LiNbO3-type MgSnO3 (-3% strain applied along the [0001] axis) was studied in PET-OMat-S (machine-learned potential) (remark: without LO-TO splitting), where its ω_max(Γ) equals 652 1/cm.

Within DFT-PBEsol, orthorhombic Ga4P3As (space group Amm2) (+1.5% strain applied along the [100] axis) (remark: doubtful) is found to have an average high-frequency dielectric constant of 11.38 and an isotropically averaged refractive index n(λ → ∞) of 3.374.